Simulation summary

| Compound | Space group | Case | Theory | Surface energy [J/m2] |
|---|---|---|---|---|
| tritin tetroxide (Sn3O4) | P21/c | (100) surface plane | r²SCAN | 0.08 |
| Zr3Pt2CuIn2Sb (102) | Amm2 | - | r²SCAN | 1.07 |
| Ti5Ru10Sn2Si3 (30-2) | C2/m | - | r2SCAN+rVV10 | 2.75 |
| BiNbO4 | Pnna | (001) surface | r²SCAN | 0.80 |